Relaxed structures from a DFT study of Si on Hf's site next to Ti on Hf's site in HfO2 (Pca21)

They can include metastable forms and reference structures, such as a clean host or a free molecule. Learned potentials proposed many of the starting structures, and made any amorphous part.

A periodic cell (Hf102O208SiTi, charge -2), relaxed in r2SCAN:
312
Lattice="-5.2462 -15.0904 0 0 5.0301 -15.1764 15.7386 0 5.0588" pbc="T T T"
O -3.786 -10.299 -13.852
O -1.224 -4.804 -13.877
O 1.405 -0.216 -13.901
O -1.214 0.181 -13.908
O -1.929 -7.182 -13.374
O 0.688 -7.897 -13.347
O 0.692 -2.875 -13.348
O -1.935 -2.158 -13.342
O 0.694 2.16 -13.339
O 3.349 2.844 -13.329
Hf -2.782 -8.918 -12.673
Hf -0.192 -6.202 -12.655
Hf -2.802 -3.872 -12.665
Hf 2.44 -3.861 -12.651
Hf 2.441 1.181 -12.656
Hf 5.071 3.847 -12.652
Hf 2.438 -8.887 -12.65
Hf -0.172 -1.179 -12.647
Hf 5.071 -1.172 -12.65
O 1.202 -10.252 -11.377
O -4.038 -10.235 -11.372
O -1.416 -9.863 -11.387
O 3.805 -9.867 -11.381
O 1.207 -5.228 -11.379
O 6.445 -5.224 -11.375
O -1.42 -4.838 -11.367
O 3.828 -4.83 -11.38
O 1.212 -0.195 -11.38
O 6.463 -0.2 -11.382
O 3.84 0.199 -11.385
O 9.085 0.194 -11.379
O 11.638 4.871 -11.383
O -3.345 -7.873 -10.876
O 1.917 -7.894 -10.818
O 7.194 -7.898 -10.811
O -0.711 -7.197 -10.826
O 4.54 -7.187 -10.829
O 1.921 -2.868 -10.826
O 7.167 -2.87 -10.815
O -0.699 -2.164 -10.818
O 4.544 -2.159 -10.823
O 9.784 -2.179 -10.828
O 1.932 2.159 -10.815
O 7.164 2.161 -10.829
O 12.405 2.179 -10.835
O 4.553 2.878 -10.806
O 9.776 2.869 -10.819
Hf -2.464 -11.229 -10.122
Hf 0.162 -8.885 -10.117
Hf 5.395 -8.887 -10.115
Hf -2.463 -6.206 -10.118
Hf 2.784 -6.198 -10.116
Hf 8.02 -6.21 -10.083
Hf 0.163 -3.861 -10.116
Hf 5.404 -3.856 -10.118
Hf 10.683 -3.882 -10.118
Hf 2.784 -1.166 -10.125
Hf 8.043 -1.172 -10.116
Hf 13.285 -1.169 -10.11
Hf 0.161 1.192 -10.135
Hf 5.411 1.171 -10.121
Hf 10.671 1.185 -10.118
Hf 8.023 3.861 -10.119
Hf 13.3 3.9 -10.104
Si 10.912 -8.271 -10.027
O 6.587 -10.271 -8.863
O -1.225 -9.86 -8.852
O 3.999 -9.854 -8.854
O 6.642 -5.217 -8.85
O 1.401 -0.191 -8.863
O 6.646 -0.193 -8.854
O 11.897 -0.187 -8.85
O 4.022 0.198 -8.855
O 9.272 0.201 -8.854
O 1.39 -10.256 -8.849
O -3.841 -10.249 -8.848
O 9.157 -9.881 -8.815
O 1.403 -5.226 -8.845
O 11.879 -5.223 -8.848
O -1.216 -4.835 -8.841
O 4.025 -4.835 -8.848
O 9.256 -4.796 -8.839
O 11.183 -7.845 -8.409
O 0.693 -7.893 -8.294
O 5.947 -7.889 -8.303
O -1.927 -7.197 -8.301
O 3.317 -7.192 -8.293
O 0.699 -2.865 -8.303
O 5.937 -2.862 -8.294
O 11.188 -2.854 -8.294
O 3.315 -2.161 -8.297
O 8.555 -2.144 -8.28
O 0.692 2.167 -8.299
O 5.94 2.162 -8.294
O 11.181 2.159 -8.282
O 13.831 2.83 -8.3
O 3.316 2.873 -8.295
O 8.558 2.872 -8.291
O 8.552 -7.149 -8.248
Hf 15.566 3.93 -7.66
Hf -0.177 -11.232 -7.59
Hf 5.07 -11.225 -7.595
Hf -2.794 -8.89 -7.58
Hf 2.443 -8.887 -7.585
Hf 7.718 -8.911 -7.623
Hf -0.176 -6.199 -7.574
Hf 5.072 -6.207 -7.582
Hf 10.307 -6.143 -7.584
Hf 2.445 -3.854 -7.58
Hf 7.689 -3.844 -7.585
Hf -0.171 -1.165 -7.606
Hf 5.069 -1.167 -7.588
Hf 10.325 -1.164 -7.59
Hf 2.446 1.172 -7.597
Hf 7.696 1.173 -7.587
Hf 12.954 1.179 -7.588
O 1.216 -10.256 -6.322
O 6.48 -10.26 -6.333
O -4.032 -10.248 -6.322
O -1.407 -9.871 -6.316
O 3.843 -9.862 -6.324
O 9.103 -9.836 -6.303
O 1.206 -5.216 -6.31
O 6.459 -5.22 -6.322
O 11.701 -5.209 -6.313
O -1.416 -4.842 -6.31
O 3.833 -4.837 -6.319
O 9.085 -4.817 -6.317
O 1.218 -0.195 -6.347
O 6.46 -0.192 -6.322
O 11.705 -0.196 -6.318
O 3.837 0.199 -6.323
O 9.085 0.204 -6.321
O 14.332 0.195 -6.325
O -3.325 -12.918 -5.788
O -0.693 -12.227 -5.769
O -3.322 -7.894 -5.769
O 1.921 -7.895 -5.762
O -0.701 -7.204 -5.763
O 4.548 -7.195 -5.762
O 9.804 -7.176 -5.768
O 1.925 -2.863 -5.764
O 7.17 -2.863 -5.759
O 12.413 -2.863 -5.761
O -0.694 -2.169 -5.798
O 4.55 -2.165 -5.775
O 9.794 -2.154 -5.761
O 7.173 2.163 -5.761
O 12.423 2.161 -5.754
O 9.799 2.873 -5.759
O 15.045 2.884 -5.773
O 7.175 -7.899 -5.748
Hf 2.794 -11.229 -5.054
Hf 8.061 -11.23 -5.068
Hf 5.432 -8.89 -5.063
Hf 10.66 -8.881 -5.058
Hf 8.041 -6.21 -5.062
Hf 5.411 -3.857 -5.052
Hf 2.792 -1.167 -5.056
Hf 8.041 -1.167 -5.058
Hf 13.282 -1.172 -5.065
Hf 0.176 1.165 -5.065
Hf 10.666 1.178 -5.059
Hf -2.449 -11.249 -5.046
Hf 0.167 -8.9 -5.045
Hf -2.451 -6.208 -5.037
Hf 2.788 -6.199 -5.048
Hf 0.167 -3.838 -5.027
Hf 10.665 -3.843 -5.048
Hf 5.413 1.172 -5.047
O -3.842 -10.262 -3.798
O 1.408 -10.255 -3.794
O 6.656 -10.26 -3.794
O -1.222 -9.874 -3.78
O 4.034 -9.866 -3.795
O 9.278 -9.862 -3.779
O 1.414 -5.221 -3.781
O 6.655 -5.23 -3.793
O 11.9 -5.22 -3.786
O -1.206 -4.856 -3.787
O 4.034 -4.842 -3.792
O 9.276 -4.833 -3.788
O 1.408 -0.153 -3.847
O 6.655 -0.196 -3.793
O 11.897 -0.196 -3.793
O 4.029 0.183 -3.787
O 9.276 0.197 -3.793
O 14.517 0.203 -3.805
O 3.332 -2.175 -3.251
O -4.548 -12.922 -3.221
O 0.704 -12.932 -3.232
O -1.928 -12.251 -3.249
O 3.324 -12.222 -3.233
O 8.568 -12.22 -3.232
O 0.699 -7.9 -3.234
O 5.944 -7.905 -3.229
O 11.199 -7.887 -3.24
O -1.926 -7.206 -3.226
O 3.32 -7.199 -3.232
O 8.57 -7.195 -3.235
O 0.703 -2.856 -3.219
O 5.949 -2.868 -3.235
O 11.189 -2.865 -3.229
O 8.569 -2.162 -3.235
O 13.809 -2.162 -3.243
O 11.189 2.16 -3.228
Hf -2.822 -13.96 -2.49
Hf -0.207 -11.258 -2.495
Hf 5.08 -11.23 -2.529
Hf 10.321 -11.231 -2.52
Hf -2.788 -8.916 -2.495
Hf 2.449 -8.897 -2.526
Hf 7.701 -8.894 -2.526
Hf -0.174 -6.209 -2.517
Hf 5.075 -6.206 -2.527
Hf 10.323 -6.197 -2.526
Hf 7.699 -3.859 -2.528
Hf 12.949 -3.856 -2.519
Hf 2.445 -3.845 -2.507
Hf 5.075 -1.171 -2.519
Hf 10.325 -1.167 -2.524
Hf -0.164 -1.123 -2.46
Hf 7.701 1.171 -2.528
Hf 12.948 1.171 -2.532
O 1.409 -0.388 -1.383
O 1.225 -10.267 -1.265
O 6.467 -10.26 -1.258
O 3.846 -9.867 -1.265
O 9.082 -9.865 -1.251
O 1.214 -5.245 -1.258
O 6.464 -5.227 -1.263
O 11.705 -5.226 -1.256
O 3.846 -4.852 -1.268
O -1.412 -4.842 -1.261
O 9.086 -4.835 -1.26
O 6.484 -0.202 -1.265
O 11.715 -0.191 -1.266
O 3.895 0.224 -1.254
O 9.095 0.197 -1.263
O 14.342 0.198 -1.281
O -1.401 -9.871 -1.238
O 1.933 -12.931 -0.705
O 7.181 -12.929 -0.697
O -0.708 -12.239 -0.72
O 4.551 -12.224 -0.706
O 9.797 -12.214 -0.694
O 1.922 -7.91 -0.701
O 7.171 -7.897 -0.705
O -0.7 -7.2 -0.697
O 4.548 -7.202 -0.703
O 9.793 -7.195 -0.709
O 7.174 -2.871 -0.705
O 12.412 -2.863 -0.713
O -0.687 -2.186 -0.693
O 4.549 -2.168 -0.718
O 9.795 -2.162 -0.706
O -3.361 -12.915 -0.646
O 1.964 -2.938 -0.644
Hf 0.162 -13.909 -0.009
Hf 5.421 -13.919 0.003
Hf 2.791 -11.232 -0.003
Hf 8.047 -11.24 0.023
Hf 0.151 -8.912 -0.003
Hf 5.419 -8.89 0.004
Hf 10.667 -8.884 0.005
Hf 2.785 -6.207 -0.002
Hf 8.041 -6.203 0.004
Hf 0.176 -3.857 0.017
Hf 5.407 -3.856 -0.002
Hf 10.667 -3.855 0.008
Hf 8.038 -1.17 0
Hf 13.306 -1.175 0.004
Hf 2.762 -1.148 -0.009
Ti -2.362 -11.209 0.091
O 14.527 0.204 1.232
O -1.206 -14.897 1.268
O 1.397 -10.264 1.263
O 6.656 -10.252 1.273
O 4.026 -9.867 1.264
O 9.284 -9.86 1.277
O 6.653 -5.231 1.265
O 11.906 -5.215 1.274
O 4.029 -4.846 1.26
O 9.279 -4.843 1.269
O 6.653 -0.202 1.269
O 11.896 -0.208 1.263
O 9.272 0.197 1.266
O 5.931 -12.921 1.814
O 3.31 -12.221 1.825
O 5.943 -7.9 1.829
O 11.197 -7.891 1.813
O 3.319 -7.201 1.826
O 8.565 -7.199 1.825
O 5.949 -2.876 1.821
O 11.182 -2.865 1.826
O 8.561 -2.168 1.821
O 13.835 -2.204 1.764
O 8.575 -12.216 1.865
Hf 7.702 -13.94 2.53
Hf 5.071 -11.235 2.529
Hf 10.352 -11.215 2.529
Hf 7.702 -8.894 2.545
Hf 10.329 -6.209 2.539
Hf 7.701 -3.864 2.528
Hf 12.953 -3.839 2.54
Hf 10.315 -1.168 2.534
O 14.192 0.042 3.678
O 11.693 -10.211 3.768
O 9.064 -9.9 3.806
O 11.702 -5.225 3.803
O 12.413 -7.881 4.357
O 9.892 -12.155 4.485
